Computed values

Task: estimate the r²SCAN result for B solute atom at the Σ3 (112) symmetric tilt grain boundary about [1-10] in fcc Ir (most stable interstitial site, one solute atom per 0.72 nm²) (remark: this method missed its lab check).
Answer: segregation energy relative to an interstitial site in bulk Ir (negative = favorable segregation) -1.60 eV